rhombohedral LiLaI2 (R-3m, no. 166) was studied in r2SCAN+rVV10, where its magnetization M equals 0.00 Bohr magnetons per atom. YbZnAlH (P4/nmm) was studied in GGA-PBE, where its magnetization M equals 0.00 Bohr magnetons per atom. Within r²SCAN, tetragonal sodium carbide (I4_1/acd, no. 142) is found to have a magnetization M of 0.00 Bohr magnetons per atom. Within r2SCAN+rVV10, Li16Nd5S4Cl23 (F-43m) (remark: 4f moments left out) is found to have a magnetization M of 0.00 Bohr magnetons per atom. tetragonal Sc2Sn7 (I-4m2, no. 119) was studied in GGA-PBEsol, where its magnetization M equals 0.00 Bohr magnetons per atom. rhombohedral potassium bromate (R3m, no. 160) was studied in r²SCAN, where its magnetization M equals 0.00 Bohr magnetons per atom. trigonal platinum(IV) oxide (P-3m1, no. 164) was studied in HSE, where its magnetization M equals 0.00 Bohr magnetons per atom. Within r²SCAN, monoclinic MgReN3 (Cc, no. 9) is found to have a magnetization M of 0.00 Bohr magnetons per atom.